Computed values

- CaHf3N4 (P63/mmc), neutral N_i defect, 48-atom supercell, referenced to the pure elements: DFT-HSE06 (remark: doubtful: it includes the strain energy of another functional's geometry) formation energy 2.42 eV
- ytterbium rhodium silicide (I4/mmm), neutral V_Rh defect, 25-atom supercell, referenced to the pure elements: OFR2 (remark: doubtful: it includes the strain energy of another functional's geometry) formation energy 3.14 eV
- MgPt4ScSi2 (Amm2), neutral V_Pt defect (site 2 of 2), 24-atom supercell, referenced to the pure elements: PET-OMat-S (machine-learned potential) formation energy 2.02 eV
- indium arsenate (Cmcm), neutral V_As defect, 36-atom supercell, referenced to the pure elements: DFT-HSE06 (remark: doubtful: the cell isn't fully relaxed) formation energy 8.71 eV
- CMo5N7Nb3 (Pm), neutral Nb_Mo defect (site 1 of 5), 32-atom supercell, referenced to the pure elements: DFT-HSE06 (remark: doubtful: it includes the strain energy of another functional's geometry) formation energy -1.70 eV
- AgAl8Ni6Pt (Cmmm), neutral Ag_Ni defect (site 3 of 3), 32-atom supercell, referenced to the pure elements: MACE-MPA-0 (machine-learned potential) formation energy 1.74 eV
- TaW3S5Se3 (Pm), neutral W vacancy (next to 2 S and 4 Se), 24-atom cell, from the pure elements: SOGGA (remark: doubtful: it includes the strain energy of another functional's geometry) formation energy 4.30 eV
- Ni7Sn (Fm-3m), neutral Ni_Sn defect, 32-atom supercell, Sn-rich conditions: DFT (LDA) (remark: doubtful: it includes the strain energy of another functional's geometry) formation energy 1.21 eV
- AlGaIn2Sb4 (Pm), neutral V_Sb defect (site 7 of 8), 32-atom supercell, referenced to the pure elements: DFT (LDA) (remark: doubtful: it includes the strain energy of another functional's geometry) formation energy 2.47 eV
- H4Li3Rh (Cmcm), neutral V_H defect (site 2 of 2), 48-atom supercell, referenced to the pure elements: DFT-HSE06 (remark: doubtful: it includes the strain energy of another functional's geometry) formation energy 1.51 eV
- CsRbCd2P2 (P-3m1), neutral Rb vacancy, 24-atom cell, from the pure elements: mBEEF (remark: doubtful: it includes the strain energy of another functional's geometry) formation energy 1.96 eV
- Sc2Hf2Zr (R-3m), neutral Hf interstitial, 35-atom cell, from the pure elements: DFT-HSE06 (remark: doubtful: it includes the strain energy of another functional's geometry) formation energy 2.60 eV
- AlGa3In3Sb7 (Cm), neutral Ga_Sb defect (site 6 of 7), 42-atom supercell, referenced to the pure elements: PET-OMat-S+D3(BJ) (machine-learned potential) formation energy 0.97 eV
- Al2As3B (I-4m2), neutral As_B defect, 30-atom supercell, referenced to the pure elements: DFT-PBEsol formation energy -0.18 eV
- CaIrNi (C2/m), neutral Ni_Ir defect, 36-atom supercell, referenced to the pure elements: r2SCAN+rVV10 (remark: doubtful: it includes the strain energy of another functional's geometry) formation energy 0.72 eV
- KO3Ru (R-3), neutral V_Ru defect, 70-atom supercell, referenced to the pure elements: DFT-PBEsol formation energy 3.59 eV
- V12AuGa3 (Pmmm), neutral Au-on-Ga antisite (site 1 of 2), 32-atom cell, from the pure elements: DFT-PBEsol formation energy 0.24 eV
- Fe3Sn7 (Im-3m), neutral Sn_Fe defect, 40-atom supercell, Fe-rich conditions: DFT-r2SCAN formation energy -0.45 eV
- MoN2Na4O2 (P-1), neutral V_O defect (4-fold site), 36-atom supercell, referenced to the pure elements: DFT (LDA) (remark: doubtful: it includes the strain energy of another functional's geometry) formation energy 5.26 eV
- AsBa3Na3Sb2 (P-62m), neutral Ba_Na defect, 27-atom supercell, referenced to the pure elements: DFT-HSE06 (remark: doubtful: it includes the strain energy of another functional's geometry) formation energy 0.55 eV
- C6Hf2Ta3V (P3m1), neutral Vac_C defect (site 2 of 6), 48-atom supercell, referenced to the pure elements: TM (remark: doubtful: it includes the strain energy of another functional's geometry) formation energy 1.33 eV
- PtNi3Al4 (I4/mmm), neutral Al vacancy, 32-atom cell, from the pure elements: DFT-HSE06 (remark: doubtful: it includes the strain energy of another functional's geometry) formation energy 2.56 eV
- Ti3W (Cmcm), neutral W_Ti defect (14-fold site), 32-atom supercell, W-rich conditions: DFT-r2SCAN formation energy 0.26 eV
- Al3As7In4 (Imm2), neutral V_In defect (site 1 of 2), 28-atom supercell, referenced to the pure elements: DFT-PBEsol formation energy 3.27 eV
- CoNi5Si6 (Pmm2), neutral Si_Ni defect (site 2 of 5), 48-atom supercell, referenced to the pure elements: SevenNet-0 (machine-learned potential) formation energy 2.09 eV
- As2GaIn (I-42m), neutral V_As defect (next to 1 Ga and 3 In), 32-atom supercell, referenced to the pure elements: PET-MAD-S 1.6 (machine-learned potential) formation energy 2.37 eV
- Zr3Se4Te2, neutral Se vacancy (site 1 of 2) in a sheet, 27-atom cell, from the pure elements: SevenNet-l3i5 (machine-learned potential) formation energy 2.39 eV
- BiGaO3 (Pnma), neutral Ga_Bi defect, 40-atom supercell, referenced to the pure elements: DFT (LDA) (remark: doubtful: it includes the strain energy of another functional's geometry) formation energy -0.21 eV
- MnS6Y2Zr (R3), neutral V_S defect (site 2 of 2), 30-atom supercell, referenced to the pure elements: DFT-r2SCAN formation energy 4.53 eV
- Tl2PbHfSe4 (C2/c), neutral Pb-on-Tl antisite, 32-atom cell, from the pure elements: DFT-r2SCAN formation energy 1.11 eV
- Ge4IrRh3Y2 (P-4m2), neutral V_Y defect, 30-atom supercell, referenced to the pure elements: DFT-PBEsol formation energy 4.02 eV
- AgAuO4Pd2 (P2/m), neutral V_Pd defect (4-fold site), 24-atom supercell, referenced to the pure elements: DFT-r2SCAN formation energy 2.64 eV